Simulation summary

crystal	space group	case	experiment	method	BSE refractive index at 589 nm
Cd$_{2}$GeO$_{4}$	I$\bar{4}$2m	-	-	G0W0+BSE	1.899
MgZnO2	P3m1	+1.5% uniaxial strain along [0001]	-	HSE06+BSE	1.968
TaLaMg$_{2}$O$_{6}$	C2/m	-	-	HSE06+BSE	2.110
ordered Rb$_{0.5}$K$_{0.5}$Br	Fm$\bar{3}$m	-	-	HSE06+BSE	1.871
AlY$_{2}$ScO$_{6}$	C2/m	fixed ScIn$_{2}$AlO$_{6}$ cell	-	HSE06+BSE	2.072
Ga$_{2}$CaO$_{4}$	P2$_{1}$/m	fixed CaAl$_{2}$O$_{4}$ cell	unstrained Ga2CaO4 (phase not stated): refractive index 1.751 (at 589 nm, least principal value)	HSE06+BSE	1.927
orthorhombic perovskite YLaO$_{3}$	-	-1.2% equibiaxial strain in (001)	-	G0W0+BSE	2.015
Al$_{2}$BiLaO$_{6}$	R3	-	-	HSE06+BSE	2.377
CaCl$_{2}$	Fm$\bar{3}$m	-	CaCl2 (hydrophilite, Pnnm): refractive index 1.605 (at 589 nm)	HSE06+BSE	1.951
SnSi3O8	Immm	on the lattice of SnGe3O8	-	HSE06+BSE	1.958
ordered Mg$_{0.75}$Zn$_{0.25}$O	Cmmm	+2.4% equibiaxial strain in (001)	-	HSE06+BSE	1.923
β-Si$_{3}$N$_{4}$	P6$_{3}$/m	under uniaxial strain of -0.75% in the [11$\bar{2}$0] direction	Si3N4 (β, P63/m): refractive index 2.05 (at 589 nm, least principal value, depends strongly on additives or impurities)	HSE06+BSE	2.143
ordered In$_{0.5}$Ga$_{0.5}$S	Pmn2$_{1}$	under uniaxial strain of -2.4% in the [010] direction	-	HSE06+BSE	3.173
InTlNa$_{2}$Br$_{4}$	P2/m	under uniaxial strain of -1.5% in the [100] direction	-	HSE06+BSE	2.312
AlGaMgSeSTe$_{2}$	P1	+1.5% equibiaxial strain in (010)	-	G0W0+BSE	2.714
triclinic CaGe$_{2}$O$_{5}$	-	-2% equibiaxial strain in (100)	-	HSE06+BSE	1.894
ordered Sc$_{0.25}$In$_{0.25}$Al$_{0.5}$N	P2/m	pressurized to 2 GPa	-	HSE06+BSE	2.672
LiNbO3-type ZnGeO$_{3}$	-	-	-	HSE06+BSE	2.111
β-GaN	-	-	refractive index 2.3 (zinc blende, infrared)	G0W0+BSE	2.436
CdAs$_{2}$O$_{6}$	P$\bar{3}$1m	fixed MgAs$_{2}$O$_{6}$ cell	-	G0W0+BSE	1.903
AlLu$_{2}$ScO$_{6}$	C2/m	-	-	HSE06+BSE	2.067
orthorhombic MgSiN$_{2}$	-	-	-	HSE06+BSE	2.156
InSc$_{3}$Zn$_{2}$O$_{8}$	R$\bar{3}$m	fixed Zn$_{2}$Al$_{3}$InO$_{8}$ cell	-	HSE06+BSE	2.038
MgSiO$_{3}$ post-perovskite	-	under uniaxial strain of -2% in the [010] direction	unstrained MgSiO3 (phase not stated): refractive index 1.65 (at 589 nm)	HSE06+BSE	1.853
Ga$_{2}$Mg$_{3}$O$_{6}$	R3m	-	-	G0W0+BSE	1.839
zinc blende AlN	-	-1.5% equibiaxial strain in (001)	unstrained AlN (P63mc): refractive index 2.15 (infrared)	HSE06+BSE	2.278
K3RbBr4	Cmmm	-	-	HSE06+BSE	1.809
ZnBeS$_{2}$	R3m	-0.8% equibiaxial strain in (0001)	-	HSE06+BSE	2.517
GeSiO4	Cmmm	+1.5% shear strain between [001] and [100]	-	HSE06+BSE	1.932
AlGa$_{2}$N$_{3}$	P3m1	pressurized to 20 GPa	-	G0W0+BSE	2.175
LuYO$_{3}$	Pnma	biaxially strained by +4.5% in the (001) plane, cell otherwise fixed	-	HSE06+BSE	2.092
zinc blende MgSe	-	+1.5% equibiaxial strain in (111)	unstrained MgSe (rock salt, Fm-3m): refractive index 2.44 (at 589 nm)	G0W0+BSE	2.229